Crystal, Space group, Theory, Remark, "Squared intraband plasma frequency in energy units, ħ²ω_p² [eV²]"
rock-salt TiN, Fm-3m, DFT (PBEsol), not checked against measurements, 62.8